Calculations on AgNiS2 (P6_3/mmc) (+2.25% biaxial strain in the (0001) plane) with GGA-PBEsol yield a R at 589 nm of 51.56 %, an index of refraction n for 589 nm light of 2.765, an extinction coefficient at 589 nm of 2.942, an index of refraction n for 193 nm light of 1.599 and an extinction coefficient at 193 nm of 0.950. With HSE, we obtain for CsVBr6 (F-43m) (remark: doubtful: two programs disagree under PBEsol) a R at 589 nm of 28.93 %, an index of refraction n for 589 nm light of 2.576 and an extinction coefficient at 589 nm of 1.308. With GGA-PBEsol, we obtain for Au3Zn (Immm) (on the lattice of Au3Al) a R at 589 nm of 73.30 %, an index of refraction n for 589 nm light of 1.296, an extinction coefficient at 589 nm of 3.760, an index of refraction n for 193 nm light of 1.397 and an extinction coefficient at 193 nm of 1.657. Calculations on Mn4GaC2As (P-6m2) (at 4.5 GPa) with r²SCAN yield a R at 589 nm of 52.42 %, an index of refraction n for 589 nm light of 3.665, an index of refraction n for 193 nm light of 1.554 and an extinction coefficient at 193 nm of 2.582. Calculations on Sn2Pt2S3Se5 (Pm) with rev-vdW-DF2 yield a R at 589 nm of 46.71 %, an index of refraction n for 589 nm light of 4.120, an extinction coefficient at 589 nm of 2.171, an index of refraction n for 193 nm light of 1.601 and an extinction coefficient at 193 nm of 2.294. Calculations on tetragonal perovskite strontium molybdate(IV) with GGA-PBEsol yield a R at 589 nm of 84.46 %, an index of refraction n for 589 nm light of 0.130, an extinction coefficient at 589 nm of 1.435, an index of refraction n for 193 nm light of 1.982 and an extinction coefficient at 193 nm of 0.793. Calculations on ScTiRu6B (I-4m2) with r²SCAN yield a R at 589 nm of 64.20 %, an extinction coefficient at 589 nm of 4.468, an index of refraction n for 193 nm light of 1.150 and an extinction coefficient at 193 nm of 2.306. Calculations on Mg2InSbO6 (R3) (+1% uniaxial strain along [0001]) with HSE06+BSE yield a R at 589 nm of 11.19 % and an index of refraction n for 589 nm light of 2.005. Calculations on InGa2AlSb4 (C2) with optPBE-vdW yield a R at 589 nm of 42.31 %, an index of refraction n for 589 nm light of 3.649, an extinction coefficient at 589 nm of 1.921, an index of refraction n for 193 nm light of 0.713 and an extinction coefficient at 193 nm of 2.034. Calculations on CaAuBi (P6_3mc) (+3% biaxial strain in the (0001) plane, other dimensions held) with r²SCAN yield a R at 589 nm of 52.93 %, an index of refraction n for 589 nm light of 4.348, an extinction coefficient at 589 nm of 2.889, an index of refraction n for 193 nm light of 1.065 and an extinction coefficient at 193 nm of 2.029. With r²SCAN, we obtain for Mo4NiGaC2 (P-6m2) a R at 589 nm of 56.96 %, an index of refraction n for 589 nm light of 3.663, an index of refraction n for 193 nm light of 2.038 and an extinction coefficient at 193 nm of 2.319. Calculations on Hf2Ni4ZnGa (P-3m1) with WC yield a R at 589 nm of 47.47 %, an index of refraction n for 589 nm light of 2.740, an extinction coefficient at 589 nm of 2.623, an index of refraction n for 193 nm light of 1.305 and an extinction coefficient at 193 nm of 2.268. With WC, we obtain for ZrFeGa5 (P4/mmm) a R at 589 nm of 47.61 %, an index of refraction n for 589 nm light of 3.976, an extinction coefficient at 589 nm of 2.365, an index of refraction n for 193 nm light of 1.208 and an extinction coefficient at 193 nm of 2.826. With r²SCAN, we obtain for Ta5Nb3Mn4In4 (I4mm) (at 2.5 GPa) a R at 589 nm of 58.27 %, an index of refraction n for 589 nm light of 4.425, an extinction coefficient at 589 nm of 3.603, an index of refraction n for 193 nm light of 1.377 and an extinction coefficient at 193 nm of 2.770. Calculations on Ba3Tl2O6 (I4/mmm) (on the lattice of Ba3In2O6) with GGA-PBEsol yield a R at 589 nm of 17.96 %, an index of refraction n for 589 nm light of 2.386, an extinction coefficient at 589 nm of 0.410, an index of refraction n for 193 nm light of 2.045 and an extinction coefficient at 193 nm of 1.092. Calculations on Nb2Ni5Pd5 (Pmmm) with r²SCAN yield a R at 589 nm of 62.59 %, an index of refraction n for 589 nm light of 4.258, an extinction coefficient at 589 nm of 4.229, an index of refraction n for 193 nm light of 1.025 and an extinction coefficient at 193 nm of 2.095. With BEEF-vdW, we obtain for Nb8AlCo3Mo4 (Pm-3m) a R at 589 nm of 64.08 %, an index of refraction n for 589 nm light of 4.383, an extinction coefficient at 589 nm of 4.453, an index of refraction n for 193 nm light of 0.837 and an extinction coefficient at 193 nm of 2.712. Calculations on Ca2SrCuO4 (Cmmm) (on the lattice of Ca2CdCuO4) with r²SCAN yield a R at 589 nm of 4.995 %, an index of refraction n for 589 nm light of 1.572, an extinction coefficient at 589 nm of 0.056, an index of refraction n for 193 nm light of 2.072 and an extinction coefficient at 193 nm of 0.635. With r²SCAN, we obtain for CaYSe2 (R-3m) a R at 589 nm of 8.042 %, an index of refraction n for 589 nm light of 1.110, an extinction coefficient at 589 nm of 0.613, an index of refraction n for 193 nm light of 2.458 and an extinction coefficient at 193 nm of 1.788. Calculations on MgAu2SiS2TeSe (Cc) with GGA-PBEsol yield a R at 589 nm of 25.71 %, an index of refraction n for 589 nm light of 2.715, an extinction coefficient at 589 nm of 0.904, an index of refraction n for 193 nm light of 1.618 and an extinction coefficient at 193 nm of 2.011. With r²SCAN, we obtain for Ni4Cu2InGa (I4/mmm) a R at 589 nm of 57.62 %, an index of refraction n for 589 nm light of 2.242, an extinction coefficient at 589 nm of 3.263, an index of refraction n for 193 nm light of 1.420 and an extinction coefficient at 193 nm of 1.940. Calculations on chromium gallium carbide MAX phase (P6_3/mmc) (-3% biaxial strain in the (0001) plane) with revTPSS yield a R at 589 nm of 44.45 %, an index of refraction n for 589 nm light of 4.221, an extinction coefficient at 589 nm of 1.770, an index of refraction n for 193 nm light of 1.786 and an extinction coefficient at 193 nm of 3.369. Calculations on Sc2CoNiZn2 (Pmna) with r²SCAN yield a R at 589 nm of 57.03 %, an index of refraction n for 589 nm light of 2.881, an extinction coefficient at 589 nm of 3.429, an index of refraction n for 193 nm light of 1.409 and an extinction coefficient at 193 nm of 1.727. Calculations on BaV4O6 (P4/mmm) (on the lattice of BaNb4O6) with GGA-PBEsol (remark: doubtful) yield a R at 589 nm of 36.09 %, an index of refraction n for 589 nm light of 2.020, an extinction coefficient at 589 nm of 1.877, an index of refraction n for 193 nm light of 1.910 and an extinction coefficient at 193 nm of 1.565. Calculations on AgCu5P (P4/mmm) with r²SCAN yield a R at 589 nm of 59.62 %, an index of refraction n for 589 nm light of 2.204, an extinction coefficient at 589 nm of 3.401, an index of refraction n for 193 nm light of 1.247 and an extinction coefficient at 193 nm of 1.588. Calculations on Cu3Sn (P6_3/mmc) (-2.4% biaxial strain in the (11-20) plane) with r²SCAN yield a R at 589 nm of 60.61 %, an index of refraction n for 589 nm light of 2.776, an extinction coefficient at 589 nm of 3.733, an index of refraction n for 193 nm light of 1.271 and an extinction coefficient at 193 nm of 2.078. Calculations on InSc2CSn (P4/mmm) (on the lattice of AgSc2CSn) with r²SCAN yield a R at 589 nm of 52.22 %, an index of refraction n for 589 nm light of 3.226, an extinction coefficient at 589 nm of 3.025, an index of refraction n for 193 nm light of 1.048 and an extinction coefficient at 193 nm of 1.966. With GGA-PBEsol, we obtain for CZTSe (Pmn2_1) a R at 589 nm of 32.30 %, an index of refraction n for 589 nm light of 3.333, an extinction coefficient at 589 nm of 0.958, an index of refraction n for 193 nm light of 1.782 and an extinction coefficient at 193 nm of 2.209. With LAK, we obtain for 1T-palladium diselenide (+2% uniaxial strain along [1-100]) (remark: doubtful: it relaxed to a cell whose proportions differ from the given one's by over 8%) a R at 589 nm of 55.58 %, an index of refraction n for 589 nm light of 3.732, an extinction coefficient at 589 nm of 3.349, an index of refraction n for 193 nm light of 1.392 and an extinction coefficient at 193 nm of 0.761. With HSE06+BSE, we obtain for Ruddlesden-Popper barium orthostannate (I4/mmm) a R at 589 nm of 13.08 % and an index of refraction n for 589 nm light of 2.133. Calculations on CrB-type niobium monoboride with DFT-LDA yield a R at 589 nm of 52.56 %, an index of refraction n for 589 nm light of 3.205, an extinction coefficient at 589 nm of 3.057, an index of refraction n for 193 nm light of 1.919 and an extinction coefficient at 193 nm of 2.506. With TM, we obtain for NbCu3 (Fm-3m) a R at 589 nm of 54.36 %, an index of refraction n for 589 nm light of 2.792, an extinction coefficient at 589 nm of 3.177, an index of refraction n for 193 nm light of 1.503 and an extinction coefficient at 193 nm of 2.355.